Computed values

At the r2SCAN+rVV10 level, SiMe3Cl adsorbed on amorphous Al2O3 with 7.2 F per nm² (coverage 0.90 per nm², intact) (remark: one small patch, and a learned potential made the glass; the surface is metastable, as it has a lower form) shows a shortest bond from adsorbate Cl to surface Al of 2.46 Å, a largest change in Si-Cl bond length on adsorption of 0.096 Å and a largest change in Si-C bond length on adsorption of -0.015 Å.

At the rev-vdW-DF2 level, Ni(tmeda)Cl2 adsorbed on Al/Ni-terminated NiAl(110) (tmeda: tetramethylethylenediamine) shows a shortest bond from adsorbate Cl to surface Al of 2.34 Å, a shortest bond from adsorbate Cl to surface Ni of 2.52 Å, a longest Ni-N bond length within the adsorbate of 2.15 Å, a C-N bond length within the adsorbate of 1.48 Å, a C-C bond length within the adsorbate of 1.51 Å and a longest Ni-Cl bond length within the adsorbate of 2.32 Å.